DFT results

According to PBEsol+DMFT, anti-CdI2-type dititanium monoxide has a largest screened d-shell local moment in the paramagnetic phase of 0.092 μB, a largest instantaneous d-shell magnetic moment of 1.576 μB and a m*/m_band of 1.222.
According to PBEsol+DMFT, Ta substituting for Cr in L12 CrPt3 in Pm-3m (1 in 8) has a largest screened d-shell local moment in the paramagnetic phase of 3.744 μB and a largest instantaneous d-shell magnetic moment of 3.936 μB.
According to PBEsol+DMFT, a (010)-oriented surface of Co2V2O7 (cobalt(II) pyrovanadate) in C2/m, #12 (12.7 Å slab) has a largest screened d-shell local moment in the paramagnetic phase of 2.893 μB and a largest instantaneous d-shell magnetic moment of 2.920 μB.
At the PBEsol+DMFT level, LuFe2 in P6_3/mmc, #194 shows a largest screened d-shell local moment in the paramagnetic phase of 1.008 μB and a largest instantaneous d-shell magnetic moment of 2.032 μB.
According to PBEsol+DMFT, H2NiC2N4 in Pnnm, #58 has a largest screened d-shell local moment in the paramagnetic phase of 1.794 μB and a largest instantaneous d-shell magnetic moment of 1.859 μB.
According to PBEsol+DMFT, MgMn2Rh3 in P4/mmm, #123 has a largest screened d-shell local moment in the paramagnetic phase of 3.789 μB and a largest instantaneous d-shell magnetic moment of 3.923 μB.
According to PBEsol+DMFT, a FeRh4Si2(10-11) slab in R-3m, #166 (3.5 Å slab) has a largest screened d-shell local moment in the paramagnetic phase of 2.901 μB and a largest instantaneous d-shell magnetic moment of 3.039 μB.
At the PBEsol+DMFT level, F substituting for S in WMoSSe3 in R3m (1 in 4) shows a largest screened d-shell local moment in the paramagnetic phase of 0.255 μB and a largest instantaneous d-shell magnetic moment of 1.781 μB.
According to PBEsol+DMFT, MnCo3Ga2 in P-3m1, #164 has a largest screened d-shell local moment in the paramagnetic phase of 3.369 μB and a largest instantaneous d-shell magnetic moment of 3.564 μB.
At the PBEsol+DMFT level, HfNb2VN4 in P3m1, #156 shows a largest screened d-shell local moment in the paramagnetic phase of 0.191 μB and a largest instantaneous d-shell magnetic moment of 1.732 μB.
At the PBEsol+DMFT level, Ca2MnSbO6 in C2/m, #12 (remark: not the ground state) shows a largest screened d-shell local moment in the paramagnetic phase of 3.894 μB and a largest instantaneous d-shell magnetic moment of 3.973 μB.
According to PBEsol+DMFT, a neutral cobalt self-interstitial (Co_i) in Sc3CoIn2 in P4/mmm, #123 (24-atom simulation cell) has a largest screened d-shell local moment in the paramagnetic phase of 0.597 μB and a largest instantaneous d-shell magnetic moment of 1.509 μB.
According to PBEsol+DMFT, TaCrN in P31m, #157 has a largest screened d-shell local moment in the paramagnetic phase of 0.476 μB, a largest instantaneous d-shell magnetic moment of 2.072 μB and a m*/m_band of 1.403.
According to PBEsol+DMFT, a cobalt dopant on an iridium site (Co_Ir) in CaMg4Ir in Pmma, #51 (1 out of 4) has a largest screened d-shell local moment in the paramagnetic phase of 0.268 μB and a largest instantaneous d-shell magnetic moment of 1.271 μB.
According to PBEsol+DMFT, Ti4CuTe8 in F-43m has a largest screened d-shell local moment in the paramagnetic phase of 0.220 μB, a largest instantaneous d-shell magnetic moment of 1.548 μB and a m*/m_band of 1.238.
At the PBEsol+DMFT level, a slab cut parallel to the (100) plane of YMnPdSi2 (ca. 8 Å thick, outermost manganese exchanged for iron) shows a largest screened d-shell local moment in the paramagnetic phase of 2.283 μB and a largest instantaneous d-shell magnetic moment of 2.823 μB.
At the PBEsol+DMFT level, a molybdenum dopant on an arsenic site (Mo_As) (6-fold site) in α-diarsenic tritelluride (12.5% Mo doping) shows a largest screened d-shell local moment in the paramagnetic phase of 2.612 μB and a largest instantaneous d-shell magnetic moment of 2.930 μB.
According to PBEsol+DMFT, Co substituting for Cu in CaCuSn in P4/nmm (1 in 8) has a largest screened d-shell local moment in the paramagnetic phase of 0.997 μB and a largest instantaneous d-shell magnetic moment of 1.595 μB.
At the PBEsol+DMFT level, Ni2AuSe3 in P-3m1 shows a largest screened d-shell local moment in the paramagnetic phase of 0.082 μB and a largest instantaneous d-shell magnetic moment of 1.081 μB.
At the PBEsol+DMFT level, a manganese dopant on a chromium site (Mn_Cr) in CrN (chromium(III) nitride) in I4/mmm, #139 (1 out of 16) shows a largest screened d-shell local moment in the paramagnetic phase of 3.090 μB and a largest instantaneous d-shell magnetic moment of 3.294 μB.
According to PBEsol+DMFT, CuMo15N16 in P3m1 has a largest screened d-shell local moment in the paramagnetic phase of 0.177 μB and a largest instantaneous d-shell magnetic moment of 1.678 μB.
According to PBEsol+DMFT, CoNi in P-3m1, #164 has a largest screened d-shell local moment in the paramagnetic phase of 0.770 μB, a largest instantaneous d-shell magnetic moment of 1.611 μB and a m*/m_band of 2.142.
According to PBEsol+DMFT, CoRh2SeS3 in R-3m, #166 has a largest screened d-shell local moment in the paramagnetic phase of 0.530 μB, a largest instantaneous d-shell magnetic moment of 1.572 μB and a m*/m_band of 1.422.
At the PBEsol+DMFT level, a manganese dopant on a nickel site (Mn_Ni) in DyNiSb2 in P4/nmm, #129 (25% Mn doping) shows a largest screened d-shell local moment in the paramagnetic phase of 2.972 μB and a largest instantaneous d-shell magnetic moment of 3.228 μB.